PW6B95-D3(BJ)//ωB97X-D3(BJ) predicts that the gas-phase abstraction ScCp2Cl + SiH3 → ScCp2 + SiH3Cl (remark: the same calculation in ωB97M-V missed its lab check on activation energies; the saddle lies below the separated products) has a doublet TS enthalpy relative to isolated reactants (T = 298 K) of -37.1 kJ mol⁻¹.

ωB97M-V//ωB97X-D3(BJ) predicts that the gas-phase ligand exchange SiF2(CH2CH3)2 + Zn(C2H5)2 → SiF(CH2CH3)3 + Zn(C2H5)F (remark: not checked against measurements) has an activation enthalpy ΔH‡ at 298 K for the singlet pathway from isolated reactants of 102.9 kJ mol⁻¹.

PW6B95-D3(BJ)//ωB97X-D3(BJ) gives the bimolecular gas-phase exchange TiH(CH$_3$)Cl$_2$ + SiH$_4$ → TiH$_2$(CH$_3$)Cl + SiH$_3$Cl (remark: not checked against measurements; the saddle lies below the separated products) an activation enthalpy ΔH‡ at 298 K for the singlet pathway from isolated reactants of 96.8 kJ mol⁻¹.

PW6B95-D3(BJ)//ωB97X-D3(BJ) predicts that the gas-phase abstraction reaction between Ir(Me-amd)(CO)$_2$ and hydrogen atoms producing Ir(CH$_3$NC(CH$_3$)NCH$_2$)(CO)$_2$ plus H$_2$ (Me-amd: N,N'-dimethylacetamidinate) (remark: the same calculation in ωB97M-V missed its lab check on activation energies) has a doublet TS enthalpy relative to isolated reactants (T = 298 K) of 1.6 kJ mol⁻¹.

r2SCAN-D4//ωB97X-D3(BJ) gives the gas-phase insertion Pt(MeCp)(CH3)3 + GeH2 → Pt(GeH2CH3)(MeCp)(CH3)2 (remark: the same calculation in ωB97M-V missed its lab check on activation energies; part of the path wasn't followed, so the barrier may be higher) an activation enthalpy ΔH‡ at 298 K for the singlet pathway from isolated reactants of -50.0 kJ mol⁻¹.

PBE0-D3(BJ)//ωB97X-D3(BJ) gives the gas-phase protolysis TaHCp2(OH)2 + H2O → TaCp2(OH)3 + H2 (remark: the same calculation in ωB97M-V missed its lab check on activation energies) an activation enthalpy ΔH‡ at 298 K for the singlet pathway from isolated reactants of 69.9 kJ mol⁻¹.

PBE0-D3(BJ)//ωB97X-D3(BJ) predicts that the gas-phase abstraction Cu(hfac)(vtms) + H → Cu(Si(CH2)(CH3)2(CHCH2))(hfac) + H2 (hfac: hexafluoroacetylacetonate, vtms: vinyltrimethylsilane, SiC5H12) (remark: the same calculation in ωB97M-V missed its lab check on activation energies) has a doublet TS enthalpy relative to isolated reactants (T = 298 K) of 24.5 kJ mol⁻¹.

r2SCAN-D4//ωB97X-D3(BJ) gives the gas-phase insertion NbH3Cp2 + SiF2 → NbH2(SiHF2)Cp2 (remark: the same calculation in ωB97M-V missed its lab check on activation energies) an activation enthalpy ΔH‡ at 298 K for the singlet pathway from isolated reactants of -28.6 kJ mol⁻¹.

r2SCAN-D4//ωB97X-D3(BJ) predicts that the gas-phase conversion of Hf(OH)$_3$Cl to Hf(OH)$_4$ via protonolysis by H$_2$O with release of HCl (remark: the same calculation in ωB97M-V missed its lab check on activation energies; the saddle lies below the separated products) has an activation enthalpy ΔH‡ at 298 K for the singlet pathway from isolated reactants of 8.4 kJ mol⁻¹.

ωB97M-V//ωB97X-D3(BJ) predicts that gas-phase Ir(acac)(cod) + HCOOH → Ir(HCOO)(cod) + Hacac (Hacac: acetylacetone (enol), acac: acetylacetonate, cod: 1,5-cyclooctadiene) (remark: this method missed its lab check on activation energies; the saddle lies below the separated products) has an activation enthalpy ΔH‡ at 298 K for the singlet pathway from isolated reactants of -5.0 kJ mol⁻¹.

r2SCAN-D4//ωB97X-D3(BJ) predicts that gas-phase protolytic ligand exchange between GaF$_3$ and CH$_3$C(O)OH forming Ga(CH$_3$C(O)O)F$_2$ and HF (remark: the same calculation in ωB97M-V missed its lab check on activation energies; the saddle lies below the separated products) has an activation enthalpy ΔH‡ at 298 K for the singlet pathway from isolated reactants of -78.3 kJ mol⁻¹.

r2SCAN-D4//ωB97X-D3(BJ) gives the Zr(N(CH$_3$)$_2$)3(SiH$_3$) + HN(CH$_3$)$_2$ product channel of the gas-phase Zr(N(CH$_3$)$_2$)4 + SiH$_4$ reaction (remark: not checked against measurements) an activation enthalpy ΔH‡ at 298 K for the singlet pathway from isolated reactants of 90.1 kJ mol⁻¹.

ωB97M-V//ωB97X-D3(BJ) gives the gas-phase abstraction BBr3 + GeH3 → BBr2 + GeH3Br (remark: this method missed its lab check on activation energies; the saddle lies below the separated products) a doublet TS enthalpy relative to isolated reactants (T = 298 K) of 71.8 kJ mol⁻¹.

ωB97M-V//ωB97X-D3(BJ) predicts that the oxidative addition MoCl$_4$(g) + H$_2$S(g) → MoH(SH)Cl$_4$(g) (remark: this method missed its lab check on activation energies) has an activation enthalpy at 298 K relative to the separated reactants on the triplet surface of 241.2 kJ mol⁻¹.

PBE0-D3(BJ)//ωB97X-D3(BJ) (ωB97X-V for some structures) gives the gas-phase protonolysis Ni(acac)2 + HI → Ni(acac)I + Hacac (Hacac: acetylacetone (enol), acac: acetylacetonate) (remark: the same calculation in ωB97M-V missed its lab check on activation energies; the saddle lies below the separated products; a ground state's spin is unsure) an activation enthalpy at 298 K relative to the separated reactants on the triplet surface of -24.1 kJ mol⁻¹.

PBE0-D3(BJ)//ωB97X-D3(BJ) predicts that the gas-phase abstraction SiHCl3 + GeH3 → SiHCl2 + GeH3Cl (remark: the same calculation in ωB97M-V missed its lab check on activation energies) has a doublet TS enthalpy relative to isolated reactants (T = 298 K) of 70.3 kJ mol⁻¹.

r2SCAN-D4//ωB97X-D3(BJ) gives the homogeneous gas-phase ligand metathesis Ti(CH$_3$)Cl$_3$ + SiH$_3$N(CH$_3$)$_2$ → Ti(N(CH$_3$)$_2$)(CH$_3$)Cl$_2$ + SiH$_3$Cl (remark: not checked against measurements) an activation enthalpy ΔH‡ at 298 K for the singlet pathway from isolated reactants of 32.3 kJ mol⁻¹.

PBE0-D3(BJ)//ωB97X-D3(BJ) gives the gas-phase protolysis Pt(CH3)2(CO)2 + HBr → Pt(CH3)Br(CO)2 + CH4 (remark: the same calculation in ωB97M-V missed its lab check on activation energies) an activation enthalpy ΔH‡ at 298 K for the singlet pathway from isolated reactants of 54.4 kJ mol⁻¹.

PBE0-D3(BJ)//ωB97X-D3(BJ) predicts that the bimolecular gas-phase exchange RhH(CO)$_4$ + Ga(CH$_3$)$_3$ → Rh(CH$_3$)(CO)$_4$ + GaH(CH$_3$)$_2$ (remark: not checked against measurements; a far lower saddle may exist) has an activation enthalpy ΔH‡ at 298 K for the singlet pathway from isolated reactants of 170.8 kJ mol⁻¹.

ωB97M-V//ωB97X-D3(BJ) predicts that the gas-phase conversion of Ta(CH$_3$O)I$_4$ to Ta(CH$_3$O)$_2$I$_3$ via protonolysis by CH$_3$OH with release of HI (remark: this method missed its lab check on activation energies) has an activation enthalpy ΔH‡ at 298 K for the singlet pathway from isolated reactants of -12.2 kJ mol⁻¹.

PBE0-D3(BJ)//ωB97X-D3(BJ) predicts that the gas-phase silylation Sc(N(CH3)2)3 + SiH4 → Sc(N(CH3)2)2(SiH3) + HN(CH3)2 (remark: not checked against measurements; the saddle lies below the separated products) has an activation enthalpy ΔH‡ at 298 K for the singlet pathway from isolated reactants of 26.1 kJ mol⁻¹.

r2SCAN-D4//ωB97X-D3(BJ) predicts that the gas-phase protolysis Ta(OH)3Cl2 + H2O → Ta(OH)4Cl + HCl (remark: the same calculation in ωB97M-V missed its lab check on activation energies; the saddle lies below the separated products) has an activation enthalpy ΔH‡ at 298 K for the singlet pathway from isolated reactants of -7.0 kJ mol⁻¹.

PW6B95-D3(BJ)//ωB97X-D3(BJ) gives the gas-phase silylation Cu(dmap)2 + Si2H6 → Cu(SiH3)(dmap) + SiH3OCH(CH2N(CH3)2)(CH3) (dmap: 1-dimethylamino-2-propoxide) (remark: not checked against measurements) a doublet TS enthalpy relative to isolated reactants (T = 298 K) of 21.5 kJ mol⁻¹.

PW6B95-D3(BJ)//ωB97X-D3(BJ) predicts that the bimolecular gas-phase exchange TaF$_5$ + GeH$_4$ → TaHF$_4$ + GeH$_3$F (remark: not checked against measurements; the saddle lies below the separated products) has an activation enthalpy ΔH‡ at 298 K for the singlet pathway from isolated reactants of 91.2 kJ mol⁻¹.

PW6B95-D3(BJ)//ωB97X-D3(BJ) predicts that the gas-phase abstraction W((CH3)3CN)2(N(CH3)2)2 + H → W((CH3)3CN)2(CH3NCH2)(N(CH3)2) + H2 (remark: the same calculation in ωB97M-V missed its lab check on activation energies) has a doublet TS enthalpy relative to isolated reactants (T = 298 K) of 1.7 kJ mol⁻¹.

PBE0-D3(BJ)//ωB97X-D3(BJ) predicts that the gas-phase ligand exchange SiH2I2 + Al(N(CH3)2)3 → SiH2IN(CH3)2 + Al(N(CH3)2)2I (remark: not checked against measurements) has an activation enthalpy ΔH‡ at 298 K for the singlet pathway from isolated reactants of -10.3 kJ mol⁻¹.

PW6B95-D3(BJ)//ωB97X-D3(BJ) gives the gas-phase abstraction Al(CH3)2Cl + NH2 → Al(CH2)(CH3)Cl + NH3 (remark: the same calculation in ωB97M-V missed its lab check on activation energies; the saddle lies below the separated products) a doublet TS enthalpy relative to isolated reactants (T = 298 K) of -39.1 kJ mol⁻¹.

PBE0-D3(BJ)//ωB97X-D3(BJ) gives the oxidative addition Co(CH$_2$CHCH$_2$)(CO)$_2$(g) + CH$_4$(g) → CoH(CH$_2$CHCH$_2$)(CH$_3$)(CO)$_2$(g) (remark: the same calculation in ωB97M-V missed its lab check on activation energies) an activation enthalpy ΔH‡ at 298 K for the singlet pathway from isolated reactants of 124.4 kJ mol⁻¹.

PBE0-D3(BJ)//ωB97X-D3(BJ) predicts that the gas-phase conversion of SiHCl$_2$I to SiCl$_2$I$_2$ via protonolysis by HI with release of H$_2$ (remark: the same calculation in ωB97M-V missed its lab check on activation energies) has an activation enthalpy ΔH‡ at 298 K for the singlet pathway from isolated reactants of 156.8 kJ mol⁻¹.

PBE0-D3(BJ)//ωB97X-D3(BJ) predicts that the bimolecular gas-phase exchange Rh(CH$_2$CHCH$_2$)(CO)$_2$ + In(CH$_3$)$_3$ → Rh(CH$_3$)(CO)$_2$ + In(CH$_2$CHCH$_2$)(CH$_3$)$_2$ (remark: not checked against measurements; the saddle lies below the separated products) has an activation enthalpy ΔH‡ at 298 K for the singlet pathway from isolated reactants of 36.9 kJ mol⁻¹.

ωB97M-V//ωB97X-D3(BJ) gives the gas-phase ligand exchange Rh(acac)(cod) + SiH(CH3)3 → RhH(cod) + Si(CH3)3(OC(CH3)(CHC(CH3)(O))) (acac: acetylacetonate, cod: 1,5-cyclooctadiene) (remark: not checked against measurements; the saddle lies below the separated products) an activation enthalpy ΔH‡ at 298 K for the singlet pathway from isolated reactants of 89.5 kJ mol⁻¹.

PBE0-D3(BJ)//ωB97X-D3(BJ) gives the bimolecular gas-phase exchange TaH$_3$I$_2$ + SiH$_4$ → TaH$_4$I + SiH$_3$I (remark: not checked against measurements; the saddle lies below the separated products) an activation enthalpy ΔH‡ at 298 K for the singlet pathway from isolated reactants of 34.0 kJ mol⁻¹.